Within r²SCAN, Ni2Be3Si (P-3m1) is found to have a density of 5.16 g/cm³, a cohesive energy of 4.57 eV/atom and a states at Fermi level of 0.235 per eV per atom.